First-principles data

Cs$_{3}$SO$_{4}$F (space group P$\bar{4}$3m) by DSH -> computed widest DOS gap near the Fermi level E$_{F}$ 9.178 eV, computed energy of the lowest unoccupied state relative to the highest occupied state 9.178 eV
In$_{2}$CaSr$_{2}$As$_{4}$ (space group P$\bar{1}$), neutral O$_{i}$, 36-atom cell by DD-RSH-CAM+SOC -> computed widest DOS gap near the Fermi level E$_{F}$ 0.761 eV, computed energy of the lowest unoccupied state relative to the highest occupied state 0.761 eV